1. CuZn2Al(100) slab in #59, 4.3 Å thick layer: DFT (LDA) (remark: doubtful: it includes the strain energy of another functional's geometry) surface energy per unit area 1.43 J m⁻²
2. YHfP2(11-20) slab in #166, 5.7 Å thick layer: PET-MAD-S 1.6 (machine-learned potential) surface energy per unit area 1.65 J m⁻²
3. CaRh2Si2(100) slab in #139, 4.0 Å thick layer: rVV10 surface energy per unit area 1.69 J m⁻²
4. V3Ru4Zn(11-20) slab in #166, 8.4 Å thick layer: DFT-PBEsol surface energy per unit area 2.79 J m⁻²
5. Sc4HfRu(110) slab in #123, 4.5 Å thick layer: DFT-HSE06 (remark: doubtful: it includes the strain energy of another functional's geometry) surface energy per unit area 1.41 J m⁻²
6. GaSn2Sb(110) slab in #122, 9.0 Å thick layer: MACE-MPA-0 (machine-learned potential) surface energy per unit area 0.44 J m⁻²
7. Cs3Rb2I5 in C2/m, (100) surface, 22.9 Å film: DFT-r2SCAN surface energy per unit area 0.23 J m⁻²
8. Ag2CdSiSSe3(010) slab in #8, 12.2 Å thick layer: DFT (LDA) (remark: doubtful: it includes the strain energy of another functional's geometry) surface energy per unit area 0.53 J m⁻²